compound  symmetry  theory  ΔHf [eV per atom]
LaCF  C2/m  r2SCAN+rVV10  -2.2